First-principles data

r2SCAN meta-GGA gives Pr(SO4)(OH) in P21/c a number of electrons in occupied 2p states per O atom of 4.9 and a centre of gravity of the occupied O 2p states with respect to the top of the valence band of -2.52 eV.

r2SCAN meta-GGA gives monoclinic Na2MnVSe4 in P2/m, #10 an avg. Bader vol. (Na) of 9.4 Å3, an avg. Bader vol. (Mn) of 11.4 Å3, an avg. Bader vol. (V) of 10.8 Å3 and an avg. Bader vol. (Se) of 32.1 Å3.

HSE06 hybrid DFT gives tetragonal Ag2PO4 in I4/mmm, #139 a computed energy band gap of 0.0 eV.

r2SCAN+U gives triclinic NaCu2UBr8 in P-1, #2 an effective electron mass at 10° to the a* axis of 5.1 m_0 and an electron effective mass at 8° from [01−1] of 8.5 m_0.

r2SCAN+U gives CuCoIrO6 in P-1 a maximum integrated spin magnetization within an atomic sphere of 0.68 μ_B and a stabilization energy of the best altermagnetic state over the best competing magnetic state of -19 meV per magnetic atom.

r2SCAN+rVV10 gives orthorhombic Sr4SbS2 in Cmcm, #63 a number of electrons in occupied 5s states per Sb atom of 1.8, a centre of gravity of the occupied Sb 5s states with respect to the top of the valence band of -8.68 eV, a number of electrons in occupied 5p states per Sb atom of 4.9, a centre of gravity of the occupied Sb 5p states with respect to the top of the valence band of -1.82 eV, a number of electrons in occupied 3p states per S atom of 5.4 and a centre of gravity of the occupied S 3p states with respect to the top of the valence band of -3.81 eV.

r2SCAN meta-GGA predicts that HoPd3S4 in Pm-3n has a plasma energy ħω_p of 2.48 eV, an rms electron group velocity at E_F of 2.96 ×10⁵ m/s and a ρλ of 27.9 ×10⁻¹⁶ Ω m².

HSE06 hybrid DFT predicts that orthorhombic Pr4O3Br4 in Pmm2, #25 (remark: 4f levels left out) has a computed minimum direct band gap of 1.77 eV.

r2SCAN+rVV10 predicts that monoclinic C12H14N2O2S4 in P2_1/c, #14 has an avg. Bader vol. (C) of 8.4 Å3, an avg. Bader vol. (H) of 6.8 Å3, an avg. Bader vol. (O) of 17.0 Å3, an avg. Bader vol. (N) of 10.1 Å3 and an avg. Bader vol. (S) of 27.6 Å3.

r2SCAN meta-GGA predicts that orthorhombic ZrTi5Ir6 in Immm, #71 has a number of electrons in occupied 4d states per Zr atom of 3.2, a band center ε_4d − E_F of occupied Zr states of -2.73 eV, a number of electrons in occupied 3d states per Ti atom of 2.8, a band center ε_3d − E_F of occupied Ti states of -2.70 eV, a number of electrons in occupied 5d states per Ir atom of 8.0 and a band center ε_5d − E_F of occupied Ir states of -3.43 eV.

r2SCAN meta-GGA predicts that hexagonal Ca2ZnP2 in P6_3/mmc, #194 has an avg. Bader vol. (Ca) of 14.0 Å3, an avg. Bader vol. (Zn) of 16.5 Å3 and an avg. Bader vol. (P) of 33.2 Å3.

r2SCAN+rVV10 gives monoclinic CsPCl4 in C2/m, #12 a closest P–Cl contact distance of 2.06 Å and a closest Cs–Cl contact distance of 3.33 Å.

r2SCAN meta-GGA predicts that monoclinic Er2Te4O11 in C2/c, #15 (remark: 4f levels left out) has a computed energy band gap of 3.8 eV.

r2SCAN+U predicts that rhombohedral Rb2MnU3O12 in R-3m, #166 has a mean atoms-in-molecules (AIM) charge on Rb of 0.92 e, a mean atoms-in-molecules (AIM) charge on Mn of 2.08 e, a mean atoms-in-molecules (AIM) charge on U of 3.05 e and a mean atoms-in-molecules (AIM) charge on O of -1.09 e.

r2SCAN meta-GGA predicts that monoclinic BiCm3O3 in C2/m, #12 has a valence-band separation E_v1 − E_v2 within the VBM spin channel of 0.01 eV.

r2SCAN meta-GGA gives monoclinic Ba2P6O17 in P2_1, #4 a bandgap pressure coefficient α_P of 75.3 meV/GPa, a computed volumetric deformation potential of the energy gap of -2.43 eV, a computed slope of the minimum direct gap vs. ln(V/V_0) of -2.43 eV and a bulk modulus (K) of 32.3 GPa.